Formula & Space group & Method & Result \\
\hline
Al$_{2}$Au$_{2}$Sc & No. 129 & r2SCAN & 3d-projected local density of states at the Fermi level per eV per scandium atom 1.06; 5d-projected local density of states at the Fermi level per eV per gold atom 0.095; 3p-projected local density of states at the Fermi level per eV per aluminum atom 0.36 \\
RhTi$_{3}$Zr$_{2}$ & No. 166 & r2SCAN & elastic stiffness C11 206 GPa; elastic stiffness C12 79.5 GPa; elastic stiffness C13 99.4 GPa; elastic stiffness C33 220 GPa; elastic stiffness C44 41.9 GPa; elastic stiffness C14 10.7 GPa \\